Computed values

alpha-NaOH (#63), mobile electrons | r²SCAN+SOC | Seebeck coefficient S at T = 300 K and doping concentration 1e+18 cm⁻³ -406 μV K⁻¹ | Seebeck coefficient S at T = 300 K and doping concentration 1e+19 cm⁻³ -215 μV K⁻¹ | Seebeck coefficient S at T = 300 K and doping concentration 1e+20 cm⁻³ -70 μV K⁻¹
ZrAuGa (P-6m2) | PBEsol+SOC | ħΩ_p 2.5 eV | RMS Fermi speed 0.33 ×10⁶ m/s | ħω_ln 12 meV | coupling-weighted RMS phonon energy 14 meV | electron-phonon coupling constant λ times mean square phonon energy 62 meV² | phonon energy ħω where cumulative λ(ω) reaches λ/2 12 meV
farringtonite-type Co3(PO4)2 (P21/c), at 300 K | r²SCAN+U | wavenumber below which modes carry 50% of the heat in a polycrystal with 100 nm grains 72 cm⁻¹ | wavenumber below which modes carry 90% of the heat in a polycrystal with 100 nm grains 176 cm⁻¹
CuNi₂AsO₆ (#146) | r²SCAN+U and HSE06 (remark: signs depend on the cell's orientation) | piezoelectric constant d11 -3.4 pC/N | piezoelectric constant d14 5.2 pC/N | piezoelectric constant d15 -13.4 pC/N | piezoelectric constant d22 -2.5 pC/N | piezoelectric constant d31 0.7 pC/N | piezoelectric constant d33 -5.3 pC/N
Al₅As₃S₃ (#25) | DFT (r2SCAN) (remark: signs depend on the cell's orientation) | piezoelectric stress coefficient e15 -0.13 C/m² | piezoelectric stress coefficient e24 -0.21 C/m² | piezoelectric stress coefficient e31 -0.02 C/m² | piezoelectric stress coefficient e32 -0.03 C/m² | piezoelectric stress coefficient e33 0.02 C/m²
ScSbSe3 (R3m), at 300 K | r²SCAN+rVV10 | lattice thermal conductivity κL in the a direction 3.9 W/(m·K) | κL,b 3.9 W/(m·K) | phonon thermal conductivity parallel to c 1.4 W/(m·K)
CsReF6 (R-3) | r²SCAN and HSE06 | ε∞ 2.20 | ε_ion 2.66 | refractive index 1.48 | double refraction 0.023 | sub-gap reflectivity R 0.038 | electronic polarizability volume 9.77 Å³ per formula unit
MgCdS₂ (#156) | DFT (r2SCAN) | wavenumber ν̃ of the most intense IR line 325 cm⁻¹ | infrared intensity IIR of the strongest IR-active phonon 497 km/mol | total IR intensity 1320 km/mol | highest polar longitudinal optical phonon frequency 389 cm⁻¹